DFT results

r2SCAN+SOC predicts that PdNbZr$_2$ (P4/mmm, tetragonal) (remark: doubtful: it includes the strain energy of another functional's geometry) has an energy of formation of -0.34 eV per atom.
optB86b-vdW+U predicts that a Mo substitutional on Ge ($\mathrm{Mo_{Ge}}$) in quartz-type germanium dioxide (substitution level 1/9) has a net spin moment of the cell of 2 μB and a largest spin moment on one atom of 1.798 μB.
r2SCAN+D3(BJ)-ATM predicts that C substituting for N (site 3 of 5) in YSc7N8 (P4/mmm) (6.25% C) has a calculated gap between filled and empty levels of 0.000 eV.
LDA gives a film, in (11$\bar{2}$0) orientation, of magnesium cyanamide (around 8 angstroms thick, outermost magnesium swapped out for barium) a calculated smallest direct gap of 2.142 eV.